Compound & Symmetry & Case & Theory & Remark & Result \\
\hline
greenockite (CdS) & - & +2% strain applied along the [11-20] axis & PBE+D3(BJ) & - & strain energy 1.357 meV/atom; uniaxial stress σ (positive in tension) 0.862 GPa \\
monoclinic ZrW2TiSi4 & Pm & -0.75% biaxial strain parallel to (001) & MACE-MPA-0 (machine-learned potential) & doubtful: it relaxed to a cell whose proportions differ from the given one's by over 8% & strain energy 0.951 meV/atom; mean in-plane normal stress in the tension-positive convention -1.332 GPa \\